formula	space group	case	method	remark	result
the reaction Co(tmeda)Cl* → CoCl* + tmeda* on Co/Si-terminated CoSi2(110)	-	tmeda: tetramethylethylenediamine	harmonic transition-state theory on optB88-vdW//rev-vdW-DF2	the same calculation in rev-vdW-DF2 missed its lab check on barriers; DFT didn't follow the whole path	base-10 logarithm of the forward reaction rate constant in s⁻¹ at 200 °C 3.7; base-10 logarithm of the forward reaction rate constant in s⁻¹ at 300 °C 5.3; base-10 logarithm of the forward reaction rate constant in s⁻¹ at 400 °C 6.4; log10 of the reverse rate constant in s⁻¹ at 300 °C, per site at unit coverages 0.5
Ge₄Se₃S	P1̄	Ba replacing Ge (Ba_{Ge}), ordered alloy phase, 2i site with 1 S and 2 Se in the first coordination shell, ⟨d⟩ = 2.53 Å, atoms exchanged with pure-element reservoirs	DFT-HSE06	not checked against measurements	formation energy with the Fermi level at midgap -3.67 eV; defect charge state q (E_F at midgap) 0.00 e; charge-state 0 formation energy (E_F at the VB maximum) -3.67 eV
amorphous In-Ga-Zn oxide (In:Ga:Zn = 2:1:3)	-	O atom (bonded to 4 Zn; 2.91 Å from the defect) at an O vacancy (charge 0; the missing O was bonded to 1 In, 1 Ga and 2 Zn; nearest metals Zn at 1.6 Å, Zn at 1.6 Å, In at 2.0 Å, Ga at 2.3 Å and Zn at 3.3 Å)	DFT-r2SCAN	such values missed their lab check; a learned potential made the glass	¹⁷O quadrupolar coupling constant C_Q -2.20 MHz; EFG asymmetry parameter η 0.78
Aurivillius-phase SrBi2Ta2O9	Cmc21	Ga on Sr's site, with the pure elements as reservoirs	r2SCAN with HSE06 band edges	not checked against measurements	formation energy with the Fermi level at midgap 4.44 eV; defect charge state q (E_F at midgap) 1 e
freestanding graphene	-	one impact of a neutral 5 eV Cl atom, incidence along the surface normal, lateral distance 1.10 Å to one C at the top and 1.11 Å to another C at the top, slab temperature 0 K, at peak projectile force	RPBE on r2SCAN geometries	not checked against measurements; one trajectory, not a mean	potential energy relative to the slab at rest and the projectile at infinity 3.33 eV
thermal ALD of Ni2Si on Ni-terminated δ-Ni2Si(100) (axes b < a < c) from NiCp2, then SiH3Cl	-	doses: 10 Pa for 2 s then 100 Pa for 10 s, with 5 s purges	a mean-field microkinetic model on r2SCAN+rVV10//rev-vdW-DF2 (worse than guessing on published processes)	this model missed its lab check; the model has no sink for the precursor's carbon, so any that stays limits growth; saturation is unsure, as dense layers rebuild the surface; no growth of Ni2Si; that may be false, as this functional puts deposition too far uphill	net Ni deposition per ALD cycle at 100 °C 0.00 atoms/nm²; net Si deposition per ALD cycle at 100 °C 0.00 atoms/nm²
HfZrO4	Pc	La on Hf's site next to W on Hf's site, polar orthorhombic phase, Hf and Zr in alternate (001) planes, charge -2, spin 3/2, about C1 symmetry, nucleus: Hf with 7 O at 2.03 to 2.28 Å, 3.78 Å from the atom with the most spin	PBEsol on HSE06 geometries	hardly checked against measurements for such a metal; the isotropic part lacks core polarization	¹⁷⁷Hf Fermi contact hyperfine interaction 2.29 MHz; ¹⁷⁷Hf anisotropic hyperfine parameter b (A∥ = a + 2b) -0.17 MHz
β-gallium sesquioxide	C2/m	Zn replacing Ga adjacent to Fe replacing Ga (Zn_{Ga}–Fe_{Ga}), charge 0, spin 2, on the Ga site with 4 O at a mean 1.84 Å and the Ga site with 6 O at a mean 2.00 Å, about C1 symmetry, nucleus: O with 2 Ga at 1.85 to 1.94 Å and 1 Fe at 1.96 Å, 1.96 Å from the atom with the most spin	PBEsol on HSE06 geometries	-	isotropic ¹⁷O hyperfine constant A_iso -18.0 MHz; anisotropic ¹⁷O hyperfine coupling constant b (A∥ = a + 2b) -2.50 MHz; ¹⁷O quadrupolar coupling constant C_Q 3.99 MHz; ∫(ρ↑ − ρ↓) dV over the atom's Voronoi cell 0.191 electrons
amorphous phase of GeSe	-	one H2 molecule, at one cell's bottleneck, in a ring of 9 Ge and 4 Se atoms, centred 1.89 Å from the nearest atom of the undisturbed glass, closest contact H to Ge 2.56 Å	PBE0-D3(BJ) on r2SCAN+rVV10 geometries	not checked against measurements; a learned potential made the glass; a lower path may be missing	E_a for permeation (highest transition state on the easiest route through the glass vs. the free gas) 0.66 eV; diffusion barrier (highest point on the lowest-barrier path through the glass, relative to the lowest-energy site) 0.70 eV
LaCl3(10-10)	-	top La atom (originally bonded to 8 Cl) carrying 1 OCH3 (the surface has 1 Cl fewer), 1.96 nm² cell	r2SCAN+rVV10	-	q_Bader(La) 2.16 e; Σq_Bader over the ligands -0.68 e; displacement of the La atom toward the vacuum -0.01 Å; minimum bond length of the La atom to the surface 2.89 Å; number of bonds still linking the La atom to the surface 7
a-InGaZnO (In:Ga:Zn = 10:1:1)	-	Ga atom (bonded to 4 O; 2.41 Å from the defect) at interstitial H (charge -1; as a hydroxyl; nearest metals Ga at 2.4 Å, In at 2.6 Å, In at 2.7 Å, In at 2.7 Å and In at 3.2 Å)	LAK on r2SCAN geometries	such values missed their lab check; a learned potential made the glass; metals trap two of the electrons, and in HSE06 such forms are almost never as stable as charge +1; includes a lasting rearrangement of the glass	NQCC C_Q for Ga-71 -20.5 MHz
4-layer GaS stack with AbbA BccB AbbA BaaB stacking	-	registry given bottom first, anions in caps	HSE06 on r2SCAN+rVV10 geometries	not checked against measurements	contribution of layer 1 from the bottom to the conduction band minimum 2 %; contribution of layer 2 from the bottom to the conduction band minimum 28 %; contribution of layer 3 from the bottom to the conduction band minimum 47 %; contribution of layer 4 from the bottom to the conduction band minimum 23 %